Simulation summary

| compound | system | method | remark | result |
|---|---|---|---|---|
| H_i near the pseudomorphic Si₀.₅Ge₀.₅/Si(001) interface | 4.1 Å into the Si from interface 1, bonded to 2 Si at charge +1, bonded to 1 Si at charge -1 | HSE06 | one site in one model; a metastable level; this method missed its lab check; includes rebonding | defect transition level above the valence band of Si₀.₅Ge₀.₅ for charge -1 → 0, without lattice relaxation after the transition -0.18 eV; lattice relaxation energy following the vertical -1 → 0 transition 0.31 eV; mass-weighted structural difference between the equilibrium geometries in charge states 0 and -1 5.1 amu^½ Å |
| Ge dangling bond with mixed back-bonding (two Si, one Ge) near SiO₂-covered relaxed Si₀.₅Ge₀.₅(001) | 1.4 Å into the Si0.5Ge0.5 from interface 1 | HSE06 | one site in one model; this method failed its lab check on Si and SiC | defect transition level above the valence band of Si₀.₅Ge₀.₅ for charge 0 → -1, without lattice relaxation after the transition 0.97 eV; lattice relaxation energy following the vertical 0 → -1 transition 0.36 eV; defect transition level above the valence band of Si₀.₅Ge₀.₅ for charge -1 → 0, without lattice relaxation after the transition 0.16 eV; lattice relaxation energy following the vertical -1 → 0 transition 0.45 eV; mass-weighted structural difference between the equilibrium geometries in charge states 0 and -1 4.6 amu^½ Å |